Calculated properties

DFT (r2SCAN) gives a Ga_{In} center in In₂PtCa₈ [No. 2] (substituted fraction x = 1/6) an a-axis length of 5.387 angstrom, a unit cell dimension b of 7.199 angstrom, a unit-cell edge length c of 9.726 angstrom, a ⟨d⟩ from the doped site to its 9 NNs of 3.297 angstrom and a relative change in mean atomic volume of -0.873 %.

DFT-PBEsol gives ZnBaSe₂ [No. 84] an a-axis length of 7.190 angstrom, a unit-cell edge length c of 5.284 angstrom, a mass density of 4.384 g/cc, a mean nearest-neighbour (NN) spacing of 2.666 angstrom and an average distance between Se and its 2 nearest neighbours of 2.487 angstrom.

PBEsol+SOC gives a Va_{Ta}⁰ center in Ta₂ZnN₄ [No. 227] (28-atom supercell) a total spin moment ms of the cell of 1.023 μ_B, a largest local magnetic moment (spin contribution) of 0.154 μ_B and a max. abs. orbital moment on a single atom of 0.003 μ_B.

DFT-PBEsol gives AuPtCa₂N [No. 123] a DOS near EF (about ±0.4 eV) of 0.424 states/eV per atom.

hybrid DFT (HSE06) predicts that a neutral Sr-on-In antisite (site 3 of 4) in SrMg2In9 [P4/mmm] (24-atom cell) has a DOS near EF (about ±0.4 eV) of 0.380 states/eV per atom.

mBEEF gives Hf₃GeN₂ [No. 194] a DOS near EF (about ±0.4 eV) of 0.293 states/eV per atom.

DFT (LDA) gives the (010) surface of ordered Cs₀.₂Rb₀.₈Br [No. 71] (film thickness 10.4 Å) an electron affinity of 1.96 eV.

DFT (r2SCAN) predicts that a Zn_{Cu} center in CuZrGeAs [No. 129] (substituted fraction x = 1/8) has a DOS near EF (about ±0.4 eV) of 0.223 states/eV per atom.

DFT (r2SCAN) predicts that PdRhO₂ delafossite has a volume per atom of 12.1 A^3/atom.

hybrid DFT (HSE06) gives the (100) surface of V2MoB4 [Immm] (7.5 Å film) a DOS near EF (about ±0.2 eV) of 0.330 states/eV per atom.

HISS predicts that a Ga_{B} center in a sheet of AgBSe₂ (substituted fraction x = 1/8) has a calculated widest band gap in the vicinity of the Fermi level of 2.915 eV and a calculated occupied-unoccupied gap of 2.915 eV.

MVS gives ScIr2In [P4/mmm] a DOS near EF (about ±0.4 eV) of 0.209 states/eV per atom.

N12 predicts that the (100) surface of SnCd₃Se₄ [No. 121] (film thickness 6.2 Å) has an electron affinity of 4.42 eV.

DFT (r2SCAN) predicts that an Ag_{Au} center in alpha-AuTi (substituted fraction x = 1/16) has an a-axis length of 3.319 angstrom, a unit-cell edge length c of 6.109 angstrom, a ⟨d⟩ from the doped site to its 14 NNs of 2.988 angstrom and a relative change in mean atomic volume of -0.020 %.

DFT-PBEsol predicts that the (010) surface of Bi₃Y₆TeSe₂ [No. 12] (film thickness 12.8 Å) has a WF of 3.36 eV.

DFT-PBEsol gives a Si_{B} center in magnesium boron nitride (Mg₃BN₃) [No. 123] (substituted fraction x = 1/8) (remark: doubtful) a total spin moment ms of the cell of 0.328 μ_B and a largest local magnetic moment (spin contribution) of 0.105 μ_B.

DFT (LDA) gives MgZnHg4Se6 [Cm] (remark: doubtful: it includes the strain energy of another functional's geometry) a MgHg₂Se₃–ZnHg₂Se₃ mixing energy (Imm2 endmembers as reference) of 1.597 meV/atom.

DFT-PBEsol predicts that the (311) surface of face-centered cubic elemental silver (film thickness 9.8 Å) has a specific surface energy of 1.18 J/m^2. Experiment gives Ag (Fm-3m) a mean surface energy of 1.14 J/m².

mBEEF gives ZrIr2Cu [P4/mmm] a DOS near EF (about ±0.4 eV) of 0.705 states/eV per atom.

DFT-PBEsol gives the (001) surface of pyrite-type SnN₂ (film thickness 12.7 Å) (remark: doubtful: the gap is so narrow that the bands may be crossed or inverted) a calculated energy gap of 0.14 eV.

hybrid DFT (HSE06) predicts that Mg2SiTe4 [I-42m] has a calculated widest band gap in the vicinity of the Fermi level of 2.367 eV and a calculated occupied-unoccupied gap of 2.367 eV.

HSE12s gives the (10-11) surface of Mo3N2 [R-3m] (9.8 Å film) a WF of 4.46 eV.

DFT (r2SCAN) predicts that a neutral Cr vacancy (site 1 of 2) in Cr4BiSe8 [R-3m] (26-atom cell) has a DOS near EF (about ±0.4 eV) of 0.510 states/eV per atom, an electron spin polarization in an energy window around EF of 52.73 %, a total spin moment ms of the cell of 16.81 μ_B and a largest local magnetic moment (spin contribution) of 3.016 μ_B.

DFT (r2SCAN) predicts that the (110) surface of Fe₅V₄Nb [No. 123] (film thickness 5.9 Å) (remark: doubtful) has a WF of 4.51 eV.